Relaxed structures from a DFT study of the reaction SiH3N(CH3)2* → SiH2N(CH3)2* + H* on Si-terminated IrSi(011) (axes b < a < c) precovered with 3.8 PF3 per nm²

They can include metastable forms and reference structures, such as a clean host or a free molecule. Learned potentials proposed many of the starting structures, and made any amorphous part.

A slab (F18Ir48P6Si48), relaxed in rev-vdW-DF2 with the first 48 atoms held:
120
Lattice="13.176 0 0 -5.5698 11.9409 0 0 0 27.5" pbc="T T F"
Si 6.923 2.416 6
Si -0.296 2.818 6
Si 2.237 5.401 6
Si 8.194 5.803 6
Si -2.449 8.386 6
Si 3.507 8.788 6
Si 6.04 11.371 6
Si -1.179 11.774 6
Ir 0.398 0.6 6.788
Ir 4.62 2.107 6.788
Ir 8.888 3.585 6.788
Ir -0.066 5.092 6.788
Ir 4.201 6.571 6.788
Ir 8.423 8.078 6.788
Ir -0.485 9.556 6.788
Ir 3.737 11.063 6.788
Ir 6.696 0.194 7.05
Ir 10.963 1.672 7.05
Ir 2.009 3.179 7.05
Ir 6.277 4.657 7.05
Ir -2.677 6.164 7.05
Ir 1.59 7.643 7.05
Ir 5.812 9.15 7.05
Ir -3.096 10.628 7.05
Si 2.703 0.961 7.837
Si 8.66 1.364 7.837
Si 11.193 3.947 7.837
Si 3.973 4.349 7.837
Si 6.506 6.932 7.837
Si -0.713 7.334 7.837
Si 1.82 9.917 7.837
Si 7.777 10.319 7.837
Si 12.434 0.724 8.916
Si 5.215 1.126 8.916
Si 7.747 3.709 8.916
Si 0.528 4.111 8.916
Si 3.061 6.694 8.916
Si 9.018 7.096 8.916
Si -1.625 9.68 8.916
Si 4.331 10.082 8.916
Ir 10.131 0.415 9.704
Ir 1.222 1.894 9.704
Ir 5.444 3.401 9.704
Ir 9.712 4.879 9.704
Ir 0.758 6.386 9.704
Ir 5.025 7.864 9.704
Ir -3.929 9.371 9.704
Ir 0.339 10.849 9.704
Ir 3.302 -0.001 9.907
Ir 7.532 1.513 9.907
Ir 11.777 2.977 9.91
Ir 2.848 4.49 9.899
Ir 7.122 5.975 9.918
Ir 2.437 8.959 9.915
Ir 6.646 10.457 9.915
Ir -1.85 7.439 10.017
Si 4.838 5.626 10.726
Si 7.316 8.244 10.724
Si 0.142 8.635 10.701
Si 2.62 11.251 10.708
Si 3.567 2.244 10.768
Si 9.472 2.672 10.801
Si -1.148 5.211 10.836
Si -4.598 11.633 10.774
Si 0.047 2.176 11.845
Si 1.432 5.461 11.844
Si -3.251 8.449 11.84
Si 5.301 11.443 11.846
Si 6.157 2.479 11.882
Si 8.631 5.127 11.887
Si 3.936 8.079 11.852
Si -0.798 11.131 11.86
Ir 2.179 3.243 12.477
Ir 1.619 7.817 12.516
Ir -3.127 10.835 12.52
Ir 6.841 0.289 12.557
Ir 10.965 1.856 12.568
Ir 6.311 4.817 12.601
Ir 5.958 9.235 12.568
Ir -1.009 8.873 12.735
Ir 3.306 10.258 12.732
Ir 3.676 5.84 12.771
Ir 7.97 7.313 12.814
Ir -2.568 6.333 13.043
Ir -0.446 4.369 13.149
Ir 4.189 1.296 13.185
Ir 8.367 2.873 13.192
Ir 7.432 11.832 13.199
Si 1.839 1.076 13.347
Si 9.098 0.575 13.368
Si 4.396 3.653 13.386
Si 10.404 3.99 13.44
Si 5.641 7.01 13.432
Si 8.213 9.589 13.376
Si 0.988 9.998 13.434
Si -0.172 6.721 13.462
P -3.06 6.959 15.09
P 0.285 3.915 15.223
P 4.325 0.658 15.292
P 7.816 2.926 15.332
P 6.67 11.858 15.27
F -2.998 8.481 15.504
F 0.94 2.553 15.722
P 1.51 9.574 15.727
F 5.516 10.885 15.737
F 1.4 4.879 15.794
F 8.755 6.608 15.797
F -1.964 11.286 15.804
F 11.66 1.23 15.932
F 6.35 3.156 15.89
F 5.721 0.371 15.991
F 2.378 8.301 16.003
F 8.186 1.684 16.246
F 8.532 4.015 16.227
F -2.105 6.427 16.232
F 3.765 1.645 16.39
F -0.733 4.055 16.426
F 7.709 11.51 16.41
F 2.352 10.635 16.507
F 0.345 9.311 16.746
